## the reaction BH2N(C(CH3)(NCH3))(CH3)* → Me-amd* + BH2* on Ru(0001), Me-amd: N,N'-dimethylacetamidinate
harmonic transition-state theory on r²SCAN+rVV10//rev-vdW-DF2 results
remark: the same calculation in rev-vdW-DF2 missed its lab check on barriers; a lower, chelated state may have been missed
log10 of the forward rate constant in s⁻¹ (200 °C): 4.3
log10 of the forward rate constant in s⁻¹ (300 °C): 6.1
log10 of the forward rate constant in s⁻¹ (400 °C): 7.3

## reaction Al(iPr-amd)(CH3)2* → Al(CH3)2* + iPr-amd* on Al/Cu-terminated θ-CuAl2(101), iPr-amd: N,N'-diisopropylacetamidinate
harmonic transition-state theory on optB88-vdW//rev-vdW-DF2 results
remark: the same calculation in rev-vdW-DF2 missed its lab check on barriers
log10 of the forward rate constant in s⁻¹ (200 °C): 10.8
log10 of the forward rate constant in s⁻¹ (300 °C): 11.1
log10 of the forward rate constant in s⁻¹ (400 °C): 11.4
log10 of the backward rate constant in s⁻¹ (300 °C, per site at unit coverages): 8.5
log10 of the reaction probability per collision from the gas (300 °C): -0.1

## the reaction Si2H6* → 2 SiH3* on Ir(111) precovered with 2.5 Me-amd per nm², 1.61 nm² cell, Me-amd: N,N'-dimethylacetamidinate
harmonic transition-state theory on optB88-vdW//rev-vdW-DF2 results
remark: the same calculation in rev-vdW-DF2 missed its lab check on clean surfaces' barriers; it may split as it lands; the path may rise further; only an estimate, as no saddle converged
log10 of the forward rate constant in s⁻¹ (200 °C): 4.2
log10 of the forward rate constant in s⁻¹ (300 °C): 5.4
log10 of the forward rate constant in s⁻¹ (400 °C): 6.2

## reaction ZrBr₄* + SiCl₃* → ZrBr₃* + SiBrCl₃* on Si-terminated ZrSi₂(021) (axes c < a < b)
harmonic transition-state theory on optB88-vdW//rev-vdW-DF2 results
remark: the same calculation in rev-vdW-DF2 missed its lab check on barriers; close to its periodic image, so may depend on the cell's size; only an estimate, as no saddle converged; further bonds break past the saddle
log10 of the forward rate constant in s⁻¹ (200 °C, per site at unit coverages): -1.4
log10 of the forward rate constant in s⁻¹ (300 °C, per site at unit coverages): 1.1
log10 of the forward rate constant in s⁻¹ (400 °C, per site at unit coverages): 2.8
log10 of the backward rate constant in s⁻¹ (300 °C, per site at unit coverages): 9.4

## the reaction Rh(CH2CHCH2)(CO)2* → Rh(CO)2* + CH2CHCH2* on Rh(211) precovered with 7.5 NH per nm², 1.07 nm² cell
harmonic transition-state theory on rev-vdW-DF2 results
remark: this method missed its lab check on clean surfaces' barriers; the layer rearranges into a higher form than its reference, and a lower one may exist; may be too fast, as any rise to the separated fragments isn't counted
log10 of the forward rate constant in s⁻¹ (200 °C): 8.5
log10 of the forward rate constant in s⁻¹ (300 °C): 9.4
log10 of the forward rate constant in s⁻¹ (400 °C): 10.0
log10 of the reaction probability per collision from the gas (300 °C, if the layer doesn't block it): 0.0

## reaction Mo(CH2CHCH2)Cp(CO)2* → MoCp(CO)2* + CH2CHCH2* on Mo(111)
harmonic transition-state theory on optB88-vdW//rev-vdW-DF2 results
remark: the same calculation in rev-vdW-DF2 missed its lab check on barriers; the barrier may be far too high, as the path may not begin at the reactant's lowest pose
log10 of the forward rate constant in s⁻¹ (200 °C): 1.9
log10 of the forward rate constant in s⁻¹ (300 °C): 4.2
log10 of the forward rate constant in s⁻¹ (400 °C): 5.8

## hexagonal MoSi₂(10-11) surface reaction Si₃H₈(ad) + Br(ad) → SiH₃SiH₂SiH₂(ad) + HBr(ad) (Si termination)
harmonic transition-state theory on rev-vdW-DF2 results
remark: this method missed its lab check on barriers; the surface itself rearranges
log10 of the forward rate constant in s⁻¹ (200 °C, per site at unit coverages): -5.6
log10 of the forward rate constant in s⁻¹ (300 °C, per site at unit coverages): -2.5
log10 of the forward rate constant in s⁻¹ (400 °C, per site at unit coverages): -0.3

## amidinate ligand loss from Al(N(CH₃)₂)2(Me-amd)* to give Al(N(CH₃)₂)2* and Me-amd* on Al/Ru-terminated RuAl(110), Me-amd: N,N'-dimethylacetamidinate
harmonic transition-state theory on rev-vdW-DF2 results
remark: this method missed its lab check on barriers
log10 of the forward rate constant in s⁻¹ (200 °C): 9.9
log10 of the forward rate constant in s⁻¹ (300 °C): 10.6
log10 of the forward rate constant in s⁻¹ (400 °C): 11.1
log10 of the backward rate constant in s⁻¹ (300 °C, per site at unit coverages): 7.5
log10 of the reaction probability per collision from the gas (300 °C): 0.0

## CH₂C(O)O(a) → CHC(O)O(a) + H(a) on the Pt(111) facet
harmonic transition-state theory on r²SCAN+rVV10//rev-vdW-DF2 results
remark: the same calculation in rev-vdW-DF2 missed its lab check on barriers
log10 of the forward rate constant in s⁻¹ (200 °C): 6.8
log10 of the forward rate constant in s⁻¹ (300 °C): 8.0
log10 of the forward rate constant in s⁻¹ (400 °C): 8.8
log10 of the backward rate constant in s⁻¹ (300 °C, per site at unit coverages): 6.6

## the reaction CH2OH* → HCHO* + H* on Al-terminated NiAl(100)
harmonic transition-state theory on optB88-vdW//rev-vdW-DF2 results
remark: the same calculation in rev-vdW-DF2 missed its lab check on barriers
log10 of the forward rate constant in s⁻¹ (200 °C): 9.8
log10 of the forward rate constant in s⁻¹ (300 °C): 10.3
log10 of the forward rate constant in s⁻¹ (400 °C): 10.7
log10 of the backward rate constant in s⁻¹ (300 °C, per site at unit coverages): 0.3

## reaction Sc(Me-amd)(Cp)* → Sc(Me-amd)* + (Cp)* on Sc/Si-terminated ScSi(010) (axes c < a < b), Me-amd: N,N'-dimethylacetamidinate
harmonic transition-state theory on rev-vdW-DF2 results
remark: this method missed its lab check on barriers
log10 of the forward rate constant in s⁻¹ (200 °C): -4.7
log10 of the forward rate constant in s⁻¹ (300 °C): -1.6
log10 of the forward rate constant in s⁻¹ (400 °C): 0.6
log10 of the backward rate constant in s⁻¹ (300 °C, per site at unit coverages): 8.8

## dissociation of adsorbed SiH₃Cl into adsorbed SiH₃ and Cl on CH₂CHCH₂-precovered Ni/Si-terminated NiSi(111) (1.7 CH₂CHCH₂/nm²), 1.16 nm² surface supercell
harmonic transition-state theory on rev-vdW-DF2 results
remark: this method missed its lab check on clean surfaces' barriers
log10 of the forward rate constant in s⁻¹ (200 °C): 10.2
log10 of the forward rate constant in s⁻¹ (300 °C): 10.5
log10 of the forward rate constant in s⁻¹ (400 °C): 10.8
log10 of the backward rate constant in s⁻¹ (300 °C, per site at unit coverages): -1.0
log10 of the reaction probability per collision from the gas (300 °C, if the layer doesn't block it): -1.3